Task: estimate the r2SCAN+rVV10 result for monoclinic Ta7Nb2Bi (C2/m, monoclinic).
Answer: enthalpy of formation 0.0 eV atom⁻¹

Q: What does r2SCAN give for C14 LuMg2 (P6_3/mmc, hexagonal)?
A: The enthalpy of formation is -0.1 eV atom⁻¹.

Q: What does r2SCAN give for the (110) surface of BaTh2Au2 (I4/mmm)?
A: The work function Φ is 3.0 eV.

Task: estimate the r2SCAN result for La2Be2SiO7 (P-421m).
Answer: calculated bandgap 5.3 eV